Calculated properties

HSEsol run on magnesia [Fm-3m], Li_Mg–Li_Mg pair, lowest formation energy configuration for each q (remark: not checked against measurements) finished: relaxation volume in charge state 0 = 0.7 Å3